First-principles data

According to HSE, the Zr site occupied by La in a stack of amorphous ZrO2 between two TiN(001) contacts with an extra 5.2 O per nm² (2.7 Å from the outermost atomic plane of the electrode at interface 1, coordinated by 1 N and 6 O, 8.6×10¹³ cm⁻²) (remark: one site in one model; a hybrid's energy for a metal is a doubtful reference; not checked against measurements) has a formation energy at the electrode's Fermi level (against double hcp La and hcp Zr) of 0.10 eV.